{"compound": "GeSb2Te4", "space_group": "R3m, No. 160", "system": "Ag at the Ge position (Ag_Ge), 1 in 4", "method": "DFT-LDA", "computed width of the largest electronic gap close to EF [eV]": 0.257, "computed electronic gap between occupied and empty levels [eV]": 0.000}
{"compound": "In2Sb6Se6TeS5", "system": "free-standing 2D crystal", "method": "HSEsol", "remark": "doubtful", "conduction band minimum below the vacuum level [eV]": 4.4}
{"compound": "antifluorite Li2Se", "system": "I at the Se position (I_Se), 1 in 16", "method": "DFT (PBE)", "remark": "doubtful", "total spin moment ms of the cell [μ_B]": 0.185, "largest on-site spin moment [μ_B]": 0.001}
{"compound": "Fe", "system": "(111) slab, about 8 Å thick, with Ni for the outermost Fe", "method": "PW91", "N(E) within ~0.2 eV of EF [states/eV per atom]": 1.007, "near-EF spin polarization [%]": -34.42, "largest on-site spin moment [μ_B]": 2.717}
{"compound": "TaN", "system": "(10-10) slab, about 8 Å thick", "method": "hybrid DFT (HSE06)", "remark": "doubtful: this k-mesh is coarse for a metal", "vacuum work function [eV]": 3.9}
{"compound": "ZrWN2", "space_group": "P-6m2, No. 187", "system": "(11-20) face, 7.3 Å film", "method": "DFT (PBEsol)", "N(E) within ~0.2 eV of EF [states/eV per atom]": 0.284}
{"compound": "NaLiGeTeO6", "space_group": "R3", "system": "In substituting for Ge, 1 in 4", "method": "DFT (r2SCAN)", "lattice parameter a [Å]": 5.144, "length of lattice vector c [Å]": 15.39, "average nearest-neighbor distance at the 6-coordinate dopant site [Å]": 2.139, "volumetric strain based on volume per atom [%]": 3.132}
{"compound": "graphite (C)", "space_group": "P63/mmc", "system": "B substituting for C (site 1 of 2), 1 in 36", "method": "RPBE", "computed electronic gap between occupied and empty levels [eV]": 0.000}
{"compound": "BSb", "space_group": "F-43m", "system": "(110) surface, 3.7 Å film", "method": "DFT (PBEsol)", "E_vac − E_VBM [eV]": 4.8}
{"compound": "Cd3HgSeS3", "space_group": "Pm, No. 6", "method": "Stillinger-Weber (force field)", "G_VRH [GPa]": 34.19, "isotropic Young's modulus in the Voigt–Reuss–Hill (VRH) scheme [GPa]": 86.37, "highest Γ-point phonon frequency of the simulation cell [cm⁻¹]": 368.8, "excess enthalpy over a mechanical mixture of Pm Cd3HgSe4 and Pm Cd3HgS4 [meV atom⁻¹]": 1.852}
{"compound": "Hg4ZnSe5", "space_group": "R3m, No. 160", "system": "(11-20) face, 6.4 Å film", "method": "LAK", "remark": "doubtful: it includes the strain energy of another functional's geometry", "surface energy γ [J/m²]": 0.2}
{"compound": "CrCoCu", "space_group": "Imm2, No. 44", "method": "optB88-vdW", "remark": "doubtful: it includes the strain energy of another functional's geometry", "formation energy per atom [eV/atom]": 0.2}